Si₂CGe [R3m, #160], (112̄0) slab, 6.9 Å slab by LDA => E_vac − E_F 4.61 eV
Hf₂Ti₂C₃N [R3̄m, #166], (112̄0) slab, 7.9 Å slab by LDA => E_vac − E_F 3.67 eV
AgP2BiS6, sheet by r²SCAN (remark: doubtful) => conduction band minimum below the vacuum level 4.14 eV
Cs2PtIBr3 [Amm2], S substituting for I, 1 in 4 by GGA-PBEsol => calculated max. energy gap near E_F 1.013 eV, calculated electronic gap between occupied and empty levels 0.125 eV
K₂LiP [Cmcm, #63] by LDA => maximum zone-centre vibrational frequency of the computational cell 551.8 cm⁻¹
Sc2AlInN4 [Pmm2] by GGA-PBE (remark: doubtful: it includes the strain energy of another functional's geometry) => E_form -1.03 eV/atom
Te-I, (0001) slab, 9.9 Å slab by GGA-PBEsol => E_vac − E_F 4.39 eV; vs experiment: Te (A8, P3121): work function = 4.76 eV (photoelectric)
Al₃As₂Sb [P3m1, #156], (112̄0) slab, 4.1 Å slab by GGA-PBE => E_vac − E_VBM 5.44 eV